Crystal	Symmetry	System	Theory	Result
ordered RuGe0.75Si0.25	#146	-	PET-OMat-S (machine-learned potential)	elastic constant C44 63.10 GPa; Poisson's ratio (Hill average) 0.311; longitudinal speed of sound in a polycrystal 5.353 km/s; transverse speed of sound in a polycrystal 2.804 km/s; elastic Debye temperature 384.8 K
ordered Ge0.125Si0.875	#25	+4.5% shear deformation between [100] and [010]	GFN1-xTB (tight binding)	energy relative to the unstrained cell 4.643 meV/atom; shear stress 1.484 GPa